Simulation summary

compound & space group & system & functional & remark & result \\
\hline
monoclinic scandium aluminum nitride ScAl₇N₈ & Cm & Mo interstitial defect, an ordered alloy & r2SCAN with HSE06 band edges & a lower state may be missing; an unsure finite-size correction & ZPL for capture of a valence-band hole (initial charge state +1) 2.77 eV; Franck–Condon shift for hole capture at charge +1 0.61 eV; ⟨ħω⟩ (h⁺ capture, initial q = +1) 79 meV; Huang–Rhys factor (lower bound) for hole capture in the +1 charge state 7.7; classical hole capture barrier from the configuration coordinate diagram (initial charge +1) 1.91 eV; luminescence band width at 300 K for capture of a hole by the defect with charge +1 0.54 eV \\
hexagonal gallium mononitride & - & substitutional Na on the Ga site & HSE & - & zero-phonon line (ZPL) for electron capture at q = -1 2.04 eV; relaxation energy for electron capture in charge state -1 0.47 eV; avg. phonon energy (e⁻ capture at q = -1) 58 meV; lower-bound Huang-Rhys factor for capture of an electron by the defect with charge -1 8.1; classical NMP barrier (e⁻ capture, initial charge state -1) 1.30 eV; free-to-bound emission peak (radiative electron capture, initial q = -1) 1.57 eV \\